## Ni5AsTeSe (space group Cmcm)
rev-vdW-DF2 results
E_form: -0.2 eV per atom

## Hf4Mn2FeCo5 (space group C2/m)
hybrid DFT (HSE06) results
remark: doubtful: it includes the strain energy of another functional's geometry
E_form: -0.1 eV per atom

## TaMoS2Se2 (space group P2/m), sheet, 1 layer
PET-MAD-S 1.6 (machine-learned potential) results
remark: doubtful: it includes the strain energy of another functional's geometry
E_form: -1.0 eV per atom

## VAs4 (space group C2/c)
hybrid DFT (HSE06) results
remark: doubtful: it includes the strain energy of another functional's geometry
E_form: -0.2 eV per atom

## CaAg3In (space group I4mm)
DFT (PBEsol) results
E_form: -0.2 eV per atom

## HfVGe (space group P4/nmm)
vdW-DF3-opt1 results
remark: doubtful: it includes the strain energy of another functional's geometry
E_form: -0.7 eV per atom

## Pd2S3 (space group Pmmn), sheet, 1 layer
vdW-DF-cx results
E_form: -0.3 eV per atom

## SrZn2As2 (space group I4/mmm)
MS-PBEl results
remark: doubtful: it includes the strain energy of another functional's geometry
E_form: -0.6 eV per atom

## SrZnC2O6 (space group R-3)
DFT (r2SCAN) results
E_form: -2.0 eV per atom

## CdHgS2 (space group R3m)
DFT-LDA results
remark: doubtful: it includes the strain energy of another functional's geometry
E_form: -0.4 eV per atom

## Sr2SeBr2 (space group R-3m)
vdW-DF-C09 results
E_form: -2.4 eV per atom

## Ta8Ru (space group I4/mmm)
DFT (r2SCAN) results
E_form: -0.1 eV per atom